DFT results

Cu14ZnGe (#38), neutral V_Cu defect (site 3 of 7), supercell size: 48 atoms
functional: r2SCAN meta-GGA
average outward displacement of the defect's nearest neighbors: -0.017 angstrom
maximum displacement of a host atom from its unrelaxed position: 0.041 angstrom